{"compound": "tetragonal InMoHf2", "space_group": "P4/mmm", "method": "SCAN", "average DOS within approximately ±0.2 eV of the Fermi level [states/eV per atom]": 0.505, "mean Fermi velocity ⟨vF⟩ [10⁵ m/s]": 4.473}
{"compound": "VTiCN", "space_group": "R3m", "method": "GFN1-xTB (tight binding)", "volume [Å³/atom]": 8.7}
{"compound": "ZrS3", "space_group": "P21/m", "system": "-1.5% uniaxial strain along [010]", "method": "DFT-LDA", "total energy per atom referenced to zero strain [meV/atom]": 2.287, "uniaxial stress σ (positive in tension) [GPa]": -2.338}
{"compound": "cubic GaAgZnCa", "space_group": "F-43m", "method": "MS0", "volume [Å³/atom]": 19.4}
{"compound": "trigonal Sn2AgPd2", "space_group": "P3m1", "method": "SCAN+rVV10", "remark": "doubtful: it includes the strain energy of another functional's geometry", "E_f [eV/atom]": -0.35}
{"compound": "trigonal Cd3Zn3SeTe5", "space_group": "P3m1", "method": "PET-MAD-S 1.6 (machine-learned potential)", "E_f [eV/atom]": -0.58}
{"compound": "monoclinic Ni2AlCo2", "space_group": "C2/m", "method": "GGA-PBEsol", "average DOS within approximately ±0.2 eV of the Fermi level [states/eV per atom]": 1.095, "near-EF spin polarization [%]": -56.01, "shear modulus (VRH average) [GPa]": 87.84, "VRH-averaged elastic modulus E [GPa]": 230.4, "largest atomic spin magnetic moment [μ_B]": 1.328, "Poisson's ratio (Hill)": 0.312}
{"compound": "cubic perovskite NbBaO3", "space_group": "Pm-3m", "method": "GGA-PBEsol", "room-temperature resistivity [μΩ·cm]": 8.9}
{"compound": "cubic AlPt3", "space_group": "Pm-3m", "method": "OFR2", "volume [Å³/atom]": 14.6}
{"compound": "In4AlSb2P3", "space_group": "Cm", "method": "BEEF-vdW", "volume [Å³/atom]": 29.2}
{"compound": "orthorhombic NiCoZrHf", "space_group": "Amm2", "system": "(001) in-plane biaxial strain of -1%", "method": "r2SCAN meta-GGA", "d_max from Zr to its first coordination shell [Å]": 2.747, "strain perpendicular to the (001) plane [%]": 1.267}
{"compound": "orthorhombic CaB2S4", "space_group": "Cccm", "method": "r2SCAN meta-GGA", "calculated band gap [eV]": 2.50}
{"compound": "ScGaN2", "space_group": "P3m1", "system": "-4.5% uniaxial strain along [1-100]", "method": "GGA-PBEsol", "volume [Å³/atom]": 12.6}
{"compound": "BaGd2O3", "space_group": "C2/m", "method": "optPBE-vdW", "volume [Å³/atom]": 16.8}
{"compound": "rhombohedral AlPdSrBa", "space_group": "R3m", "method": "GGA-PBEsol", "Debye temperature (elastic) [K]": 101.0}
{"compound": "Al2TeSe4", "space_group": "I4/m", "system": "at 1.5 GPa", "method": "PET-OMat-S (machine-learned potential)", "lattice thermal conductivity (κxx + κyy + κzz)/3 at 300 K [W/m-K]": 5.170, "lattice thermal conductivity perpendicular to the c axis at 300 K [W/m-K]": 4.402, "c-axis phonon thermal conductivity κph at T = 300 K [W/m-K]": 6.704, "lattice thermal conductivity (κxx + κyy + κzz)/3 at 300 K with one isotope per element [W/m-K]": 5.322}
{"compound": "Ga4B3Sb7", "space_group": "R3m", "method": "AM05", "remark": "doubtful: it includes the strain energy of another functional's geometry", "E_f [eV/atom]": 0.25}
{"compound": "monoclinic ZnGa3Ca2", "space_group": "Cm", "method": "r2SCAN+D3(BJ)", "E_f [eV/atom]": -0.57}
{"compound": "Tl2ZnGeS4", "space_group": "I-42m", "method": "HSE06 hybrid DFT", "volume [Å³/atom]": 24.4}
{"compound": "YInSTe", "space_group": "R3m", "method": "M06", "calculated band gap [eV]": 2.19}
{"compound": "tetragonal AlYSbAsO8", "space_group": "I-4m2", "method": "GGA-PBEsol", "E_f [eV/atom]": -2.01}
{"compound": "triclinic TlClBr2", "space_group": "P1", "method": "rVV10", "bulk elastic modulus [GPa]": 15}
{"compound": "LiSr2NSe", "space_group": "P4/mmm", "method": "GGA-PBEsol", "bulk elastic modulus [GPa]": 55}
{"compound": "tetragonal Ti2SiC", "space_group": "P4/mmm", "system": "+1% [100] uniaxial strain, lateral dimensions fixed", "method": "AM05", "calculated band gap [eV]": 0.00}
{"compound": "tetragonal Co3Hf5", "space_group": "P4/mmm", "method": "r2SCAN meta-GGA", "total magnetic moment per atom [μ_B/atom]": 0.36}
{"compound": "trigonal TlSiS3", "space_group": "P-31m", "system": "(0001) in-plane biaxial strain of +1.5%", "method": "rVV10", "lowest zone-centre optic mode frequency (negative when imaginary) [cm⁻¹]": 23.50}
{"compound": "orthorhombic Co2Ru2YLaB4", "space_group": "C222", "method": "MS2", "average DOS within approximately ±0.4 eV of the Fermi level [states/eV per atom]": 0.374}
{"compound": "Sc3Pd2Zn", "space_group": "P4/mmm", "method": "r2SCAN+rVV10", "remark": "doubtful: the average over energy may be far from the value at the Fermi level itself, and can even change the other way", "average DOS within approximately ±0.2 eV of the Fermi level [states/eV per atom]": 0.545}
{"compound": "tetragonal GaSr2Ba", "space_group": "P4mm", "method": "GGA-PBEsol", "average DOS within approximately ±0.2 eV of the Fermi level [states/eV per atom]": 0.848, "mean Fermi velocity ⟨vF⟩ [10⁵ m/s]": 2.955, "shear modulus (VRH average) [GPa]": 11.55, "VRH-averaged elastic modulus E [GPa]": 28.29, "elastic modulus C11 [GPa]": 36.09, "elastic modulus C12 [GPa]": 8.27}
{"compound": "orthorhombic Ti6N", "space_group": "Cmmm", "method": "MACE-MPA-0 (machine-learned potential)", "remark": "without LO-TO splitting", "maximum zone-center phonon frequency (no LO-TO splitting) [cm⁻¹]": 539}
{"compound": "hexagonal MoN2", "space_group": "P6_3/mmc", "method": "B3LYP", "calculated band gap [eV]": 2.02}
{"compound": "In2Al5P4As3", "space_group": "R3m", "method": "MACE-MPA-0 (machine-learned potential)", "elastic modulus C44 [GPa]": 28.87, "Poisson's ratio (Hill)": 0.312, "empirical Vickers hardness estimate [GPa]": 5.191, "longitudinal wave speed cL in a polycrystal [km s⁻¹]": 5.884, "polycrystalline transverse sound velocity [km s⁻¹]": 3.075, "Debye temperature (elastic) [K]": 358.7}